r2SCAN meta-GGA run on Au₅Ca₆ (Immm) finished: resistivity–mean free path product along the worst axis = 20.3 ×10⁻¹⁶ Ω m²
r2SCAN+rVV10 run on TaNbSe4 (P-6m2) finished: density of states at the Fermi level with spin-orbit coupling = 0.35 per eV per atom
r2SCAN meta-GGA run on Fe₆Ni₅Pd (Cmmm) finished: 44 component of the elastic stiffness tensor in Voigt notation = 111 GPa, 55 component of the elastic stiffness tensor in Voigt notation = 112 GPa, 66 component of the elastic stiffness tensor in Voigt notation = 137 GPa
r2SCAN meta-GGA run on O₁₁U₂V₂ (P2₁/c) finished: Vzz at the U nucleus = 86.9 ×10²¹ V/m², (Vxx − Vyy)/Vzz at the U site = 0.27, Vzz at the V nucleus = 4.00 ×10²¹ V/m², (Vxx − Vyy)/Vzz at the V site = 0.76, V NQCC (absolute value) = 5.03 MHz, highest ν_NQR(V) = 1.01 MHz
r2SCAN meta-GGA run on La₂Ni₉Sb (Cmmm) finished: Vzz at the La nucleus = 8.08 ×10²¹ V/m², (Vxx − Vyy)/Vzz at the La site = 0.11, La NQCC (absolute value) = 40.2 MHz, highest ν_NQR(La) = 8.61 MHz, Vzz at the Sb nucleus = -5.18 ×10²¹ V/m², (Vxx − Vyy)/Vzz at the Sb site = 0.88
r2SCAN meta-GGA run on Cr₄Sc₂Si₅ (Ibam) finished: Sc 3d orbital occupancy per atom = 2.1, centre of gravity of the occupied Sc 3d states with respect to the Fermi energy = -2.60 eV, Cr 3d orbital occupancy per atom = 5.3, centre of gravity of the occupied Cr 3d states with respect to the Fermi energy = -2.31 eV, Si 3p orbital occupancy per atom = 2.9, centre of gravity of the occupied Si 3p states with respect to the Fermi energy = -3.97 eV
r2SCAN+rVV10 run on Cd2SbCl (I-42d) finished: Cd–Sb nearest-neighbor distance = 2.72 angstrom, Cd–Cl nearest-neighbor distance = 2.79 angstrom
r2SCAN meta-GGA run on CSn₂Ti₄ (I4/mmm) finished: CIELAB lightness = 73, CIELAB a* (+ red, − green) = 1, CIELAB b* = -3, CIELAB chroma C* = 3
r2SCAN meta-GGA run on C₂Pa (I4/mmm) finished: density of states at the Fermi level with spin-orbit coupling = 0.80 per eV per atom
r2SCAN meta-GGA run on BiSi₃Zr₅ (P6₃/mcm) finished: bare plasma frequency ωpl = 2.64 eV, r.m.s. Fermi speed = 3.71 ×10⁵ m/s, resistivity–mean free path product (ρλ) = 29.1 ×10⁻¹⁶ Ω m², ωp,min = 2.11 eV, largest intraband plasma frequency = 3.47 eV, ρλ product along the best axis = 18.6 ×10⁻¹⁶ Ω m²
r2SCAN meta-GGA run on Ge₃La₂Pt₄Sc (P4̄m2) finished: density of states at the Fermi energy = 0.78 per eV per atom
r2SCAN with spin–orbit coupling run on O₅SSb (P1̄) finished: r2SCAN gap with SOC = 2.34 eV